When IrCuSnSb (space group P3m1) is calculated with DFT (r2SCAN), the formation energy is -0.2 eV per atom.
We ran r2SCAN+rVV10 on Rb6MoN4 (space group P63mc) and found that its formation energy is -0.3 eV per atom.